an O vacancy in amorphous InGaZnO4 of low density (4.75 g/cm³) (mean over samples) was studied in HISS + transition-state theory with r²SCAN prefactors (remark: a learned potential made the glass; not checked against measurements), where its activation energy of the defect's diffusivity (charge +2, 100 to 400 °C) equals 1.74 eV.